{"compound": "K2SnCl6", "space_group": "Fm-3m", "system": "+2.4% uniaxial strain along [110], other dimensions held", "method": "LDA", "nearest-neighbor distance averaged over all atoms [Å]": 2.637, "minimum distance from Cl to its nearest neighbors [Å]": 2.416, "distance from chlorine to the furthest atom in its first coordination sphere [Å]": 2.421}
{"compound": "Cd3HgZn2Se6", "space_group": "Cm", "system": "on the lattice of Cd3HgZn2S6", "method": "r²SCAN", "nearest-neighbor distance averaged over all atoms [Å]": 2.432, "average Se-site bond length (4 nearest neighbors) [Å]": 2.492}
{"compound": "AuTlSe2 (gold thallium selenide)", "space_group": "#119", "system": "biaxially strained by +1% in the (001) plane, cell otherwise fixed", "method": "r²SCAN", "nearest-neighbor distance averaged over all atoms [Å]": 2.729, "minimum distance from Se to its nearest neighbors [Å]": 2.524, "distance from selenium to the furthest atom in its first coordination sphere [Å]": 2.524}
{"compound": "Pb2TiSnO6 (lead titanium tin oxide)", "space_group": "#38", "system": "applied [010]–[001] shear of +2.4%", "method": "PBEsol", "remark": "doubtful: the cells may differ in a second way, such as a distortion that only some of them made, so their differences needn't come from the stated change", "nearest-neighbor distance averaged over all atoms [Å]": 2.047, "minimum distance from O to its nearest neighbors [Å]": 1.798, "distance from oxygen to the furthest atom in its first coordination sphere [Å]": 2.278}
{"compound": "YAl2N3 (yttrium aluminum nitride)", "space_group": "#36", "system": "+2% [010] uniaxial strain, lateral dimensions fixed", "method": "PBEsol", "nearest-neighbor distance averaged over all atoms [Å]": 1.963, "minimum distance from Y to its nearest neighbors [Å]": 2.260, "distance from yttrium to the furthest atom in its first coordination sphere [Å]": 2.400}
{"compound": "NaAgO (sodium silver oxide)", "space_group": "#216", "system": "biaxially strained by +2% in the (001) plane, cell otherwise fixed", "method": "PBEsol", "nearest-neighbor distance averaged over all atoms [Å]": 2.451, "minimum distance from Na to its nearest neighbors [Å]": 2.451, "distance from sodium to the furthest atom in its first coordination sphere [Å]": 2.451}
{"compound": "SiCO4", "space_group": "#3", "system": "biaxially strained by +4.5% in the (001) plane, cell otherwise fixed", "method": "PBEsol", "nearest-neighbor distance averaged over all atoms [Å]": 1.454, "minimum distance from Si to its nearest neighbors [Å]": 1.623, "distance from silicon to the furthest atom in its first coordination sphere [Å]": 1.658}
{"compound": "2H-WSe2", "system": "biaxially strained by +2% in the (0001) plane, cell otherwise fixed", "method": "PBE+D3(BJ)", "nearest-neighbor distance averaged over all atoms [Å]": 2.547, "minimum distance from Se to its nearest neighbors [Å]": 2.547, "distance from selenium to the furthest atom in its first coordination sphere [Å]": 2.547}
{"compound": "V6AlSb (vanadium aluminum antimonide)", "space_group": "#200", "system": "lattice fixed to that of Nb6AlSb", "method": "PBE", "remark": "doubtful", "nearest-neighbor distance averaged over all atoms [Å]": 2.514}
{"compound": "PbC2O4", "space_group": "#2", "system": "biaxially strained by +1% in the (001) plane, cell otherwise fixed", "method": "rev-vdW-DF2", "nearest-neighbor distance averaged over all atoms [Å]": 1.440, "minimum distance from C to its nearest neighbors [Å]": 1.259, "distance from carbon to the furthest atom in its first coordination sphere [Å]": 1.278}
{"compound": "CeZr intermetallic", "space_group": "#166", "system": "biaxially strained by +1.5% in the (0001) plane, cell otherwise fixed", "method": "PBEsol", "nearest-neighbor distance averaged over all atoms [Å]": 3.255, "minimum distance from Ce to its nearest neighbors [Å]": 3.255, "distance from cerium to the furthest atom in its first coordination sphere [Å]": 3.277}
{"compound": "anti-CdCl2-type Cs2O", "system": "biaxially strained by -2.25% in the (0001) plane, cell otherwise fixed", "method": "PBEsol", "nearest-neighbor distance averaged over all atoms [Å]": 2.795, "minimum distance from Cs to its nearest neighbors [Å]": 2.795, "distance from cesium to the furthest atom in its first coordination sphere [Å]": 2.795}